{"formula": "tetragonal NiO6PdTe", "sg": "#102", "xc": "r2SCAN+U", "3d orbital population per Ni atom (occupied states)": 8.1, "mean energy of the filled nickel 3d states measured from the valence band edge [eV]": -2.48, "4d orbital population per Pd atom (occupied states)": 7.9, "mean energy of the filled palladium 4d states measured from the valence band edge [eV]": -3.83, "5s orbital population per Te atom (occupied states)": 0.7, "mean energy of the filled tellurium 5s states measured from the valence band edge [eV]": -10.29}
{"formula": "triclinic C14H11N2NdO11", "sg": "#2", "xc": "r2SCAN+rVV10 shifted to the HSE06 gap", "principal refractive index at 589 nm (axis inclined 21° to c)": 1.57, "refractive index for 589 nm light polarised at an angle of 22° to the b-axis": 1.94, "principal refractive index at 589 nm (27° from a)": 2.04}
{"formula": "triclinic GaC3H7S2", "sg": "#2", "xc": "r2SCAN+rVV10", "calculated VBM–CBM gap [eV]": 3.68}
{"formula": "monoclinic GeLi2O4Zn", "sg": "#7", "xc": "r2SCAN", "splitting of the top two valence bands [eV]": 0.01}
{"formula": "monoclinic InTe3V", "sg": "#11", "xc": "r2SCAN+rVV10", "average atomic basin volume of indium from Bader analysis [Å^3]": 22.8, "average atomic basin volume of vanadium from Bader analysis [Å^3]": 12.5, "average atomic basin volume of tellurium from Bader analysis [Å^3]": 36.8}
{"formula": "SrCo(PO4)2", "sg": "R-3", "xc": "r2SCAN+U", "basal-plane hole effective mass [m_e]": 3.4, "hole eff. mass (c direction) [m_e]": 12}
{"formula": "monoclinic CaCuH4K", "sg": "#11", "xc": "r2SCAN", "formation energy per atom [eV atom⁻¹]": -0.42}
{"formula": "cubic CaFe3O12Ti4", "sg": "#204", "xc": "r2SCAN+U", "band gap pressure coefficient [meV/GPa]": -1.8, "calculated V(dE_g/dV) [eV]": 0.38, "calculated hydrostatic deformation potential of the lowest direct gap (dE/d ln V) [eV]": 0.25, "d ln μ/d ln V of the magnetic moment μ": 0.00, "bulk modulus [GPa]": 217}
{"formula": "Rb2PtS2", "sg": "Cmc21", "xc": "r2SCAN+rVV10", "m_e* [m_e]": 0.82}
{"formula": "monoclinic Ba2FeO6Te", "sg": "#12", "xc": "r2SCAN+U", "total magnetic moment per atom [μB/atom]": 0.00}
{"formula": "triclinic Cl10LiNb2OTe4", "sg": "#1", "xc": "r2SCAN+rVV10", "average volume per atom [A^3/atom]": 26.4}
{"formula": "Ti4AuGeC2", "sg": "P-6m2", "xc": "r2SCAN", "real dielectric function ε_1(633 nm)": 3.9, "ε_2 at 633 nm": 16}
{"formula": "trirutile O6Ta2Zn", "xc": "r2SCAN", "stiffness matrix element C11 [GPa]": 264, "stiffness matrix element C12 [GPa]": 171, "stiffness matrix element C13 [GPa]": 154, "stiffness matrix element C33 [GPa]": 399, "stiffness matrix element C44 [GPa]": 83.4, "stiffness matrix element C66 [GPa]": 180}
{"formula": "monoclinic CrK2O12Pu3", "sg": "#12", "xc": "r2SCAN", "N_v at 300 K [per cm³]": 1.4e+20, "splitting between the top valence band and the next same-spin band [eV]": 0.03, "absolute VBM↑–VBM↓ separation [eV]": 0.87}
{"formula": "monoclinic CoLa2O6Ti", "sg": "#14", "xc": "r2SCAN+U shifted to the HSE06 gap", "refractive index (589 nm, nearly ⊥ ab plane)": 2.26, "b-axis refractive index at 589 nm": 2.28, "principal refractive index at 589 nm (5° from a)": 2.28}
{"formula": "tetragonal Al2SrZn2", "sg": "#139", "xc": "r2SCAN", "plasma frequency ω_p [eV]": 5.90, "RMS Fermi velocity [×10⁵ m/s]": 8.83, "electrical resistivity times electron MFP [×10⁻¹⁶ Ω m²]": 12.9, "ħω_p,min [eV]": 5.44, "largest principal plasma frequency [eV]": 6.12, "resistivity–mean free path product along the best axis [×10⁻¹⁶ Ω m²]": 12.0}
{"formula": "hexagonal FeNi", "sg": "#187", "xc": "r2SCAN", "bulk resistivity times mean free path along the axis where the product is largest [×10⁻¹⁶ Ω m²]": 10.6, "transport spin polarization P_t [%]": 51}
{"formula": "Zr4GaGe3", "sg": "Pm", "xc": "r2SCAN", "modulus of elasticity in shear [GPa]": 75.6, "Young's modulus [GPa]": 190, "Poisson's ratio (μ)": 0.26, "calculated density [g cm⁻³]": 7.18, "bulk modulus [GPa]": 130, "elastic anisotropy (universal index)": 0.62}
{"formula": "cubic Br3CsHg", "sg": "#221", "xc": "r2SCAN+rVV10", "spectral reflectance R(λ) at 450 nm [%]": 17, "spectral reflectance R(λ) at 550 nm [%]": 15, "spectral reflectance R(λ) at 633 nm [%]": 15, "spectral reflectance R(λ) at 650 nm [%]": 15}
{"formula": "trigonal O6RbRhTe", "sg": "#149", "xc": "r2SCAN shifted to the HSE06 gap", "refractive index at 589 nm (E ⊥ c)": 1.98, "refractive index for 589 nm light polarised parallel to the c-axis": 2.09}
{"formula": "rhombohedral BiPtTi", "sg": "#166", "xc": "r2SCAN+rVV10", "3d orbital population per Ti atom (occupied states)": 2.7, "E_F-referenced center of mass of the occupied Ti 3d partial DOS [eV]": -2.37, "5d orbital population per Pt atom (occupied states)": 8.8, "E_F-referenced center of mass of the occupied Pt 5d partial DOS [eV]": -4.29, "6s orbital population per Bi atom (occupied states)": 1.9, "E_F-referenced center of mass of the occupied Bi 6s partial DOS [eV]": -10.84}
{"formula": "tetragonal AlSn2Y2", "sg": "#127", "xc": "r2SCAN", "bulk resistivity times mean free path along the axis where the product is largest [×10⁻¹⁶ Ω m²]": 22.2}
{"formula": "rhombohedral AsP2Sb", "sg": "#160", "xc": "r2SCAN+rVV10", "volume-normalized absorption cross section of a small nanosphere in water (400–700 nm) [μm²/μm³]": 7.3, "volume-normalized absorption cross section of a small nanosphere in water (700–1350 nm) [μm²/μm³]": 2.9}
{"formula": "monoclinic Bi2Rh2Sr", "sg": "#11", "xc": "r2SCAN", "principal EFG component V_zz at the Sr site [×10²¹ V/m²]": -2.33, "EFG asymmetry parameter η at the Sr site": 0.72, "magnitude of the Sr quadrupole coupling constant [MHz]": 17.2, "highest nuclear quadrupole resonance frequency of strontium [MHz]": 2.74}
{"formula": "α-O3Pu2", "xc": "r2SCAN", "calculated direct band gap [eV]": 0.19, "calculated SOC-corrected band gap [eV]": 0.00}
{"formula": "orthorhombic InPd2Sr2", "sg": "#71", "xc": "r2SCAN", "DOS(E_F) [per eV per atom]": 0.46}
{"formula": "trigonal C6H15SSb", "sg": "#159", "xc": "r2SCAN+rVV10", "energy above the convex hull [meV per atom]": 109, "atomization energy per atom [eV atom⁻¹]": 3.91, "calculated density [g cm⁻³]": 1.79, "DFT+SOC formation energy [eV atom⁻¹]": -0.124}
{"formula": "VFe4Pt", "sg": "F-43m", "xc": "r2SCAN", "shortest Fe–Fe bond length [Å]": 2.37, "Fe–Pt nearest-neighbor distance [Å]": 2.80, "V–Fe nearest-neighbor distance [Å]": 2.80}
{"formula": "tetragonal GeO5Sr3", "sg": "#140", "xc": "r2SCAN", "energy above the convex hull [meV per atom]": 24, "atomization energy per atom [eV atom⁻¹]": 5.38, "calculated density [g cm⁻³]": 5.19}
{"formula": "Ag15Nb2V3S20", "sg": "P-42m", "xc": "r2SCAN+rVV10 shifted to the HSE06 gap", "calculated E_onset − E_g [eV]": 0.39, "photon energy at which the direct absorption coefficient reaches 10 μm⁻¹ [eV]": 2.55, "absorption coefficient at 589 nm from direct transitions [per μm]": 0.13, "η_max of an ideal 0.5 μm thick solar cell (direct transitions only) [%]": 15.6}
{"formula": "orthorhombic CuHf4Ir3", "sg": "#25", "xc": "r2SCAN", "spectral reflectance R(λ) at 450 nm [%]": 49, "spectral reflectance R(λ) at 550 nm [%]": 52, "spectral reflectance R(λ) at 633 nm [%]": 51, "spectral reflectance R(λ) at 650 nm [%]": 51}
{"formula": "triclinic CoLiO7P2", "sg": "#1", "xc": "r2SCAN+U", "hole mass 21° off the bc-plane normal [m_e]": 3.6, "effective mass of holes at 4° to the b-axis [m_e]": 7.4, "hole effective mass along a direction 18° from [10−1] [m_e]": 18}